DFT (PBEsol) run on UPd2Al3 (space group P6/mmm) (remark: not the ground state) finished: DOS near E_F (about ±0.4 eV) = 1.317 states/eV per atom, DOS spin polarization near E_F = 64.41 %, maximum spin magnetic moment on a single atom = 1.938 μB; vs measured: ordered moment = 0.85 μB (hexagonal, for U)
DFT (PBEsol) run on In₂PdPt₂Zr₃Mg (space group Cm), neutral indium antisite on the zirconium site (InZr) (13-fold site), 27-atom cell, from the pure elements finished: formation energy E_f = 1.28 eV
vdW-DF-C09 run on ordered Mo₀.₅W₀.₅O₃ (space group P-1) (remark: doubtful: it includes the strain energy of another functional's geometry) finished: excess enthalpy over a mechanical mixture of P21/m MoO₃ and P21/m WO₃ = 2.784 meV/atom
rVV10 run on OsOCl₂ (space group Immm), substitutional fluorine on the oxygen site (FO), 1 in 9 (remark: doubtful) finished: DOS near E_F (about ±0.4 eV) = 0.273 states/eV per atom
SOGGA run on TiCo4Ni4 (space group I4/mmm) (remark: doubtful: it includes the strain energy of another functional's geometry) finished: enthalpy of formation = -0.13 eV per atom
r2SCAN meta-GGA run on ZnSc₃Ca₃S₈ (space group R-3m), substitutional phosphorus on the sulfur site (PS) (6-fold site), 1 in 16 finished: DOS near E_F (about ±0.4 eV) = 0.167 states/eV per atom
r2SCAN meta-GGA run on pentaniobium trisilicide (space group Fmmm), substitutional titanium on the niobium site (TiNb) (11-fold site), 1 in 20 finished: DOS near E_F (about ±0.4 eV) = 0.369 states/eV per atom
DFT (PBEsol) run on CuGePS (space group R3m) finished: DOS near E_F (about ±0.2 eV) = 0.084 states/eV per atom, VRH shear modulus G = 40.97 GPa, VRH-averaged elastic modulus E = 106.5 GPa, elastic stiffness c11 = 142.7 GPa, elastic stiffness c12 = 66.89 GPa, elastic stiffness c13 = 49.79 GPa